First-principles data

Within r2SCAN, the (10-11) surface of rhombohedral sodium gold sulfide Na3Au5S4 (R-3m) (remark: may be polar) is found to have a surface energy σ of 0.49 J m-2. trigonal Ge2Te3 (P-31m) was studied in r2SCAN+rVV10, where its mean atomic volume equals 29.5 Å^3/atom. Within r2SCAN+rVV10, tetragonal KIn2PTe2 (P-4m2) (temperature: 300) is found to have a lattice thermal conductivity κL in the c direction at 300 K from the phonon BTE with the r2SCAN functional of 1.08 W/(m K). trigonal titanium niobium sulfide TiNbS4 (P-3m1) was studied in r2SCAN+rVV10, where its enthalpy of formation equals -1.35 eV per atom. Within HSE06, ScGeSbTe4 (Pnma) is found to have a calculated direct gap Eg^dir of 0.53 eV. La2Bi4O9 (C2) was studied in r2SCAN, where its mean atomic volume equals 16.9 Å^3/atom. orthorhombic Sr6GeN2Se (Pmn21) (temperature: 300) was studied in r2SCAN, where its lattice contribution to the thermal conductivity at 300 K, maximized over direction (Boltzmann equation, r2SCAN functional) equals 1.53 W/(m K), its r2SCAN-BTE orientationally averaged lattice thermal conductivity at 300 K in the isotopically pure limit equals 1.41 W/(m K), its 4ph scattering rate Γ_4ph normalised by the total rate for heat-carrying modes at 300 K (BTE with r2SCAN force constants) equals 10.9 %, its phonon MFP at 50% of cumulative κL at 300 K from the Boltzmann transport equation with r2SCAN equals 6.6 nm, its r2SCAN-BTE κl ∥ a at 300 K equals 1.53 W/(m K) and its b-axis lattice thermal conductivity at 300 K from the Boltzmann transport equation with r2SCAN equals 1.31 W/(m K). rhombohedral indium tin oxide In7SnO12 (R-3) was studied in phonons alone in r2SCAN, at 300 K, where its r2SCAN electron mean free path at 300 K equals 42.6 nm. tetragonal magnesium zinc sulfide MgZn3S4 (I-42m) was studied in r2SCAN+rVV10, where its magnetic moment per atom equals 0.00 Bohr magnetons per atom. tetragonal beryllium palladium selenide Be2PdSe3 (P42/mmc) was studied in r2SCAN, where its mean atomic volume equals 18.7 Å^3/atom. Within HSE06, orthorhombic HgAsP (I212121) is found to have a calculated Eg of 0.00 eV. Within r2SCAN, hexagonal PaUTi intermetallic (P6/mmm) is found to have a ρ of 14.48 g/cc, an E_coh per atom of 5.53 eV per atom and a DOS at the Fermi level of 0.828 per eV per atom.